At the vdW-DF-cx level, Sn substituting for Mo (site 1 of 2) in MoSSe [P-1] (1 in 8) (remark: doubtful: the moment doesn't fit the electron count, so bands are partly filled on this k-mesh) shows a total magnetization of the cell of 1.177 Bohr magnetons and a largest local magnetic moment (spin contribution) of 0.244 Bohr magnetons.